Computed values

With r2SCAN meta-GGA, we obtain for trigonal Rh₃Ge₂(10-11) surface (P-3m1, trigonal) a surface energy σ of 1.63 J/m^2.
With r2SCAN meta-GGA, we obtain for monoclinic Tm₃Al₅O₁₂(1 2 0) surface (Pm, monoclinic) a surface energy σ of 1.77 J/m^2.